a Ge dangling bond (backed by three O) near the interface of GeO2 on Ge(110), 2.0 Å into the amorphous GeO2 from interface 2, Fermi level at the VBM of Ge, against H2 molecules by r²SCAN (remark: one site in one model; not checked against measurements) → defect formation energy from the H-passivated site, charge state +1 1.38 eV, defect formation energy from the H-passivated site, charge state 0 1.07 eV, defect formation energy from the H-passivated site, charge state -1 1.39 eV